Simulation summary

DFT-LDA predicts that tetragonal ZnHgMg₂Se₄ in I4̄2m has an elastic Debye temperature of 194.5 K. DFT (PBEsol) gives monoclinic SnCaP₂O₈ in C2/m an elastic Debye temperature of 508.2 K. PET-OMAD-S (machine-learned potential) gives orthorhombic WGe₃O₈ in Immm an elastic Debye temperature of 616.2 K. BEEF-vdW predicts that orthorhombic Hf₂SeS in Imma has an elastic Debye temperature of 267.3 K. DFT (PBEsol) predicts that rhombohedral In₃BPSb₃ in R3m has an elastic Debye temperature of 231.6 K. DFT (PBEsol) gives cubic ZnCuNiSc in F4̄3m an elastic Debye temperature of 334.3 K. DFT (PBEsol) gives TiReSn2S8 in C2/m an elastic Debye temperature of 258.7 K. DFT (PBEsol) predicts that monoclinic Sn₂HgPb₃S₆ in C2/m has an elastic Debye temperature of 203.2 K. DFT (PBEsol) gives ZrZnGa2 in P4/mmm an elastic Debye temperature of 402.1 K. PET-MAD-S 1.6 (machine-learned potential) gives orthorhombic Al₅NP₄ in Imm2 an elastic Debye temperature of 608.1 K. DFT (PBEsol) predicts that monoclinic NaSe₂F₂ in C2/m has an elastic Debye temperature of 226.9 K. hybrid DFT (HSE06) predicts that orthorhombic InAuNi in Imma has an elastic Debye temperature of 253.8 K. DFT (PBEsol) predicts that orthorhombic Au₄Pd₆LaBa in Immm has an elastic Debye temperature of 258.2 K. PET-MAD-S 1.6 (machine-learned potential) predicts that orthorhombic Sn₅Ge₂Si₃ in Imm2 has an elastic Debye temperature of 262.0 K. HISS gives trigonal SnInNaF₆ in P312 an elastic Debye temperature of 179.2 K. PBEsol+D3 gives rhombohedral Ca₄As₂HI in R3̄m an elastic Debye temperature of 255.8 K. BLYP gives HfAl2 in P6/mmm an elastic Debye temperature of 317.7 K. DFT (PBEsol) gives orthorhombic Al₄CuPtY₂ in Amm2 an elastic Debye temperature of 401.9 K. DFT (PBEsol) predicts that orthorhombic Al₃GaN₃P in Amm2 has an elastic Debye temperature of 675.5 K. DFT (PBEsol) gives orthorhombic TaCa₂RbO₅ in Immm an elastic Debye temperature of 457.3 K. DFT (PBEsol) gives NiCu2In in P4/mmm an elastic Debye temperature of 328.8 K. HSE12 gives YLiSTe in R-3m an elastic Debye temperature of 252.6 K. PBEsol+D3(BJ)+SOC gives SrAc2S2H4 in I4/mmm an elastic Debye temperature of 334.1 K. DFT (PBEsol) gives tetragonal Zn₂IrMg in P4/mmm an elastic Debye temperature of 323.1 K. DFT (PBEsol) gives rhombohedral SnCa₃Sr₃S₈ in R3̄m an elastic Debye temperature of 345.1 K. DFT (r2SCAN) predicts that orthorhombic NiPtRu₄ in Cmmm has an elastic Debye temperature of 479.0 K. DFT (PBEsol) gives monoclinic Ag₃Pd₂ in C2/m an elastic Debye temperature of 278.0 K. DFT (PBEsol) gives trigonal WPtBaO₆ in P312 an elastic Debye temperature of 286.9 K. DFT (PBEsol) gives tetragonal CuAgTiHf in P4mm an elastic Debye temperature of 326.4 K. DFT (PBEsol) gives monoclinic Hg₂Mg₄Se₄TeS in Cm an elastic Debye temperature of 186.4 K. DFT (PBEsol) gives La2Rh4ZnIn5 in Cmmm an elastic Debye temperature of 241.8 K. DFT (PBEsol) gives tetragonal Mn₂Sr₂OTe₂F₂ in I4/mmm an elastic Debye temperature of 296.4 K.